Simulation summary

Within r2SCAN, KAsO$_{3}$ in No. 60 is found to have a hole effective mass along a of 3.6 m₀.

Sc$_{7}$Sn$_{3}$N$_{2}$ in No. 139 was studied in r2SCAN, where its absorptive part of the interband relative permittivity at 0.5 eV equals 42, its absorptive part of the interband relative permittivity at 0.75 eV equals 18, its absorptive part of the interband relative permittivity at 1 eV equals 20, its absorptive part of the interband relative permittivity at 1.25 eV equals 21, its absorptive part of the interband relative permittivity at 1.5 eV equals 15 and its absorptive part of the interband relative permittivity at 2 eV equals 16.

Mg2In3Bi2 in C2/m was studied in r²SCAN+rVV10, where its bulk resistivity times mean free path along the axis where the product is largest equals 23.5 ×10⁻¹⁶ Ω m².

Li$_{5}$BrO$_{6}$ in No. 12 was studied in r2SCAN, where its electron effective mass equals 0.94 m₀.